Computed values

asymmetric coincidence boundary in fcc Cu (Σ27, 35.4°, (1 -4 1)∥(-11 -4 5)) with an C interstitial, site ranked 59 of 65 from the most stable by a learned potential, 1.23 solute atoms per nm²
functional: r2SCAN
remark: not checked against measurements
impurity segregation energy from the most stable site in the copper bulk (negative if the impurity is bound): -0.14 eV